DFT results

compound  symmetry  case  method  maximum S²σ/τ at room temperature [×10¹⁰ W/(m K² s)]  maximum S²σ/τ at 600 K [×10¹⁰ W/(m K² s)]  maximum S²σ/τ at 900 K [×10¹⁰ W/(m K² s)]
Ca2OTe  P4/nmm  hole transport  HSE06 + SOC  8.3  17  27